transition-state theory on rev-vdW-DF2//r2SCAN+rVV10 predicts that the reaction [C6H5N]H* + MoCl5 → [C6H5N]MoCl4* + HCl at a full inhibitor layer of aniline (bound by aniline → C6H6N* + H*; 1.4 per nm²) on dried amorphous SiO2, with strained, exposed Si and 1.4 free OH per nm² (1.45 nm² cell, gas at 10 Pa) (remark: not checked against measurements; one patch of a glass that a learned potential made; the slab has a lower form; with estimated vibrations) has a Arrhenius activation energy of the reaction from the adsorbed state (400 °C) of 1.65 eV, a log10 of the rate constant of the reaction from the adsorbed state in s⁻¹ (400 °C) of 1.3, a log10 of the reverse rate constant in s⁻¹ (400 °C) of 4.9, a Arrhenius activation energy of desorption of the gaseous product (400 °C) of 0.40 eV, a log10 of the rate constant of desorption of the gaseous product in s⁻¹ (400 °C) of 12.1 and a log10 of the reaction probability per collision (400 °C) of -9.9.